Computed values

The (110) surface of Ni2P2O7 (C2/m) (14.9 Å film) was studied in vdW-DF-cx (remark: not the ground state; doubtful: it includes the strain energy of another functional's geometry), where its γ_surf equals 0.79 J/m^2.

Neutral P on the Nb site (PNb) (site 2 of 5) in Ta3Nb5P8 (Cm) (32-atom cell) was studied in r2SCAN+SOC, where its D(E) averaged from about 0.4 eV below to about 0.4 eV above EF equals 0.322 states/eV per atom.

Within BEEF-vdW, a (100) slab of SnGe3 (C2) (10.4 Å film, hydrogen-capped) is found to have a calculated minimum direct band gap of 0.719 eV.

Fe at the Pt position (FePt) (next to 11 Cu and 1 Pt) in Pt3Cu8 (C2/m) (1 in 9) was studied in GGA-PBEsol, where its D(E) averaged from about 0.4 eV below to about 0.4 eV above EF equals 0.444 states/eV per atom, its spin polarisation near the Fermi level equals -22.61 %, its net magnetic moment of the simulation cell (spin only) equals 3.112 μB and its highest spin magnetic moment among all atomic sites equals 2.882 μB.

Se at the As position (SeAs) in CrAs2 (chromium diarsenide) (Pnn2) (1 in 24) was studied in GGA-PBEsol (remark: doubtful), where its net magnetic moment of the simulation cell (spin only) equals 0.318 μB and its highest spin magnetic moment among all atomic sites equals 2.155 μB.

Within MACE-MPA-0 (machine-learned potential), Sn3GeO6 (R3) (remark: doubtful: it includes the strain energy of another functional's geometry) is found to have an E_f of -1.58 eV atom⁻¹.

Bi at the Ge position (BiGe) (site 1 of 3) in Ge5Si7 (P2) (1 in 10) was studied in HSE, where its calculated maximum gap around the Fermi energy equals 0.534 eV and its calculated ε(lowest unoccupied) − ε(highest occupied) equals 0.000 eV.

LaIrIn4 (Pmma) was studied in HSE (remark: doubtful: it includes the strain energy of another functional's geometry), where its E_f equals -0.56 eV atom⁻¹.

Within DFT-LDA, Te substituting for P (site 3 of 7) in Ga6Al2NP7 (R3m) (1 in 21) (remark: doubtful: it includes the strain energy of another functional's geometry) is found to have an energy of substitution of 1.19 eV.

Within optPBE-vdW, HfV3Bi2 (Cmcm) (remark: doubtful) is found to have a magnetic moment of 0.15 Bohr magnetons per atom.

A (11-20) slab of VMoN2 (P-6m2) (4.2 Å film) was studied in HSE (remark: doubtful: it includes the strain energy of another functional's geometry), where its γ_surf equals 2.97 J/m^2.

Within GGA-PBEsol, VMoPd4 (P4/mmm) is found to have an atomic volume of 14.3 A^3/atom.

A (100) slab of SrMg2PtIn (I4mm) (6.6 Å film) was studied in r²SCAN, where its work function equals 3.35 eV.

CeYRh2P2 (Pc) was studied in PET-OMat-S (machine-learned potential), where its S-wave velocity of the polycrystalline material equals 2.238 km/s and its elastic-constant Debye temperature TD equals 281.6 K.

A (010) slab of FeNi5 (Cmmm) (10.4 Å film) was studied in HSEsol (remark: doubtful: the run may have ended in a false, metastable or unconverged electronic or spin state), where its work function equals 4.47 eV.

Within HSE, MgLa2N2 (I4/mmm) is found to have a D(E) averaged from about 0.2 eV below to about 0.2 eV above EF of 0.283 states/eV per atom.

A (11-20) slab of Pb2SnS2Te (P-3m1) (6.4 Å film) was studied in SG4, where its work function equals 3.86 eV.

Within HSE06+D3(BJ), CuBi (Pmma) (remark: doubtful: it includes the strain energy of another functional's geometry) is found to have an E_f of 0.02 eV atom⁻¹.

A (110) slab of TaCo8 (I4/mmm) (10.6 Å film) was studied in DFT-LDA, where its D(E) averaged from about 0.2 eV below to about 0.2 eV above EF equals 1.340 states/eV per atom, its spin polarisation near the Fermi level equals -68.15 % and its highest spin magnetic moment among all atomic sites equals 1.503 μB.

Within HISS+SOC, a (010) slab of LaPdAuSn2 (P21/m) (9.2 Å film) is found to have a calculated energy gap of 0.00 eV.

Within vdW-DF-C09, a (11-20) slab of Ba2MgAu (R3m) (14.2 Å film) is found to have a work function of 1.66 eV.

Within r²SCAN, C at the N position (CN) (site 2 of 3) in In6N3PAs2 (Cm) (1 in 9) (remark: doubtful) is found to have an energy of substitution of 1.76 eV.

Within r²SCAN, Zr substituting for Ti (site 2 of 5) in HfTi5N4O6 (Cm) (1 in 15) is found to have an energy of substitution of -0.50 eV.

Within r²SCAN, a (010) slab of Pb5SSe2Te2 (Imm2) (9.3 Å film) is found to have a γ_surf of 0.22 J/m^2.

Within r²SCAN, a neutral As vacancy (site 3 of 4) in In3Ga2As4Sb (Cm) (30-atom cell) is found to have an average outward displacement of the defect's nearest neighbors of -0.225 Å and a largest host-atom relaxation distance of 0.651 Å.

Within r²SCAN, a (100) slab of Co7Cu (Imm2) (6.1 Å film) is found to have a magnetic moment of 1.66 Bohr magnetons per atom.

Within HSE, Re at the Ti position (ReTi) in tetragonal strontium titanate (I4/mcm) (1 in 8) is found to have an energy of substitution of 5.57 eV.

Sr substituting for Ca in CaPd6Bi (P4/mmm) (1 in 4) was studied in HSE, where its D(E) averaged from about 0.4 eV below to about 0.4 eV above EF equals 0.263 states/eV per atom.

Within HSE, Cl at the S position (ClS) (site 5 of 8) in CdHg2Zn5S8 (P3m1) (1 in 24) is found to have a calculated maximum gap around the Fermi energy of 1.091 eV and a calculated ε(lowest unoccupied) − ε(highest occupied) of 0.000 eV.

A (100) slab of Pd3Bi (Pmma) (16.4 Å film) was studied in HSE, where its D(E) averaged from about 0.2 eV below to about 0.2 eV above EF equals 0.380 states/eV per atom.

Within r2SCAN+D3(BJ)-ATM, a neutral Zn vacancy (next to 4 Te) in CdZn2STe2 (P3m1) (24-atom cell, from the pure elements) (remark: doubtful) is found to have a ΔEf of 2.62 eV.

Within GGA-PBEsol, a neutral Ga monovacancy (VGa) in YRu2Ga2B (P4/mmm) (24-atom cell, from the pure elements) is found to have a ΔEf of 2.59 eV.